VASP (PBEsol, Makov-Payne) predicts that four-coordinate vacancy with Ti and Y neighbors in HfO<sub>2</sub> (Δμ(O) = −4.15 eV) has a first-electron trap depth of 1.46 eV and a lattice relaxation energy for the first electron of 0.930 eV.